According to r2SCANh, CaTi8Sn15O32 (Cm) has a ΔHf of -2.27 eV atom⁻¹.